Computed values

Crystal; Symmetry; Method; Result
Ga2 Sn1; No. 194; r2SCAN meta-GGA; "gallium 4s density of states at the Fermi energy per eV per gallium atom 0.11; gallium 4p density of states at the Fermi energy per eV per gallium atom 0.24; tin 5s density of states at the Fermi energy per eV per tin atom 0.070; tin 5p density of states at the Fermi energy per eV per tin atom 0.40"
Ga5 Pd3 Y2; No. 72; r2SCAN meta-GGA; "yttrium 4d density of states at the Fermi energy per eV per yttrium atom 0.71; palladium 4d density of states at the Fermi energy per eV per palladium atom 0.29; gallium 4s density of states at the Fermi energy per eV per gallium atom 0.033; gallium 4p density of states at the Fermi energy per eV per gallium atom 0.37"
Ge2 Ir1 La1 Rh1; No. 119; r2SCAN meta-GGA; "lanthanum 5d density of states at the Fermi energy per eV per lanthanum atom 0.55; lanthanum 4f density of states at the Fermi energy per eV per lanthanum atom 0.085; rhodium 4d density of states at the Fermi energy per eV per rhodium atom 0.30; iridium 5d density of states at the Fermi energy per eV per iridium atom 0.29; germanium 4s density of states at the Fermi energy per eV per germanium atom 0.028; germanium 4p density of states at the Fermi energy per eV per germanium atom 0.18"
AgMgCr4Se8; F-43m; r2SCAN meta-GGA; "silver 4d density of states at the Fermi energy per eV per silver atom 0.34; chromium 3d density of states at the Fermi energy per eV per chromium atom 0.26; selenium 4p density of states at the Fermi energy per eV per selenium atom 0.51"